DFT results

## TaSe₃ (P6₃/mcm)
r2SCAN+rVV10 results
ρ: 7.11 g/cm3
E_hull (compound itself excluded from the hull): 236 meV/atom
energy of cohesion: 4.64 eV/atom
density of states at the Fermi energy: 0.37 per eV per atom

## Ba3SrTi2Re2O12 (P63/mmc)
r2SCAN results
computed bandgap energy: 0.65 eV

## YOI (P4/nmm)
r2SCAN+D3 results
V/N: 23.7 Å³/atom

## BeCN₂ (I-4m2)
HSE06 results
V/N: 9.5 Å³/atom

## NaBa₂NbO₄(O₂) (Amm2)
HSE06 results
computed bandgap energy: 1.30 eV

## Hf₃Ta₃Ga₂B (P-62m), NSP calculation
r2SCAN results
formation enthalpy: -0.48 eV/atom

## DyPd2B (P6222)
PBE results
remark: 4f moments left out
net spin moment: 0.00 Bohr magnetons per atom

## NaOH (P4₁22)
PBE results
rigidity modulus: 10.7 GPa
Young modulus: 28 GPa

## Be₃As₂ (I-42d)
r2SCAN+rVV10 results
ρ: 4.01 g/cm3
E_hull (compound itself excluded from the hull): -31 meV/atom
energy of cohesion: 3.73 eV/atom

## Zr3Be5Zn (R32)
r2SCAN results
rigidity modulus: 91.4 GPa
Young modulus: 219 GPa

## Li₃Co₅O₁₀ (C2/m)
r2SCAN+U results
formation enthalpy: -1.43 eV/atom

## HfOs₂ (P6₃/mmc)
r2SCAN results
bulk modulus B_0: 290 GPa

## KIrO₃ (Cmcm)
HSE06 results
computed direct band gap: 0.84 eV

## La₂VO₅ (I4mm)
r2SCAN results
largest local moment: 0.68 Bohr magnetons
saturation magnetization: 0.00 T
FM stabilisation energy against the most favourable competing order: -41 meV per magnetic atom

## LiEu2In (Fm-3m)
r2SCAN results
ρ: 5.72 g/cm3
energy of cohesion: 2.42 eV/atom
density of states at the Fermi energy: 0.886 per eV per atom

## Mn₂SbF (P4/mmm)
r2SCAN+rVV10 results
formation enthalpy: -1.03 eV/atom

## RbF·H₂O (Pnma)
r2SCAN+rVV10 results
ρ: 3.04 g/cm3
E_hull (compound itself excluded from the hull): -25 meV/atom
energy of cohesion: 3.68 eV/atom

## PtSiS (P21)
r2SCANh results
formation enthalpy: -0.85 eV/atom

## Mn₂IrPt₂Al₂ (I4/mmm)
r2SCAN results
formation enthalpy: -0.81 eV/atom

## ε-Bi₂O₃
HSE06 results
computed direct band gap: 3.26 eV
lab value: Bi2O3 (β, tetragonal, P-421c): band gap = 2.58 eV

## Li2HfTeO6 (R3)
r2SCAN+rVV10 results
V/N: 11.2 Å³/atom

## CsSrTeCl (P4/nmm)
r2SCAN+rVV10 results
static dielectric constant κ: 7.6

## EuTa₃Se₆ (P6₃22)
r2SCAN results
net spin moment: 0.68 Bohr magnetons per atom

## CuPSe (Pnma)
r2SCANh results
formation enthalpy: -0.21 eV/atom

## CaCoH3 (Pm-3m)
PBE results
ρ: 3.88 g/cm3
E_hull (compound itself excluded from the hull): 40 meV/atom
energy of cohesion: 3.17 eV/atom

## BaAlO(BO3) (Pnma)
r2SCAN results
ρ: 4.78 g/cm3
E_hull (compound itself excluded from the hull): 60 meV/atom
energy of cohesion: 6.37 eV/atom

## CoTcO₃ (R3c)
r2SCAN+U results
ρ: 6.41 g/cm3
E_hull (compound itself excluded from the hull): 14 meV/atom

## KBe₂(BO₃)F₂ (R32)
r2SCAN+rVV10 results
phonon frequency ω of the strongest Raman-active mode with ω > 50 cm⁻¹: 348 cm^-1
dS/dΩ of the strongest Raman line with ω > 50 cm⁻¹: 7.6 10⁻⁹ per cm and steradian
Raman efficiency summed over all non-longitudinal modes above 50 cm⁻¹: 21.3 10⁻⁹ per cm and steradian
fraction of the total integrated Raman intensity in the strongest peak: 36 %
maximum phonon frequency ω_max at the Gamma point (no NAC): 1312 cm^-1

## layered perovskite Rb₂MgF₄
HSE06 results
computed direct band gap: 8.59 eV
ρ: 3.89 g/cm3
E_hull (compound itself excluded from the hull): -10 meV/atom

## LuNi₂Si₂ (I4/mmm)
r2SCAN results
formation enthalpy: -0.84 eV/atom

## YZr₂CuGa₂ (Cmcm), NSP calculation
r2SCAN results
ρ: 6.52 g/cm3
energy of cohesion: 4.69 eV/atom
density of states at the Fermi energy: 0.907 per eV per atom

## Ca₃Ni₉Zn₄In₂ (Cmmm)
r2SCAN results
net spin moment: 0.00 Bohr magnetons per atom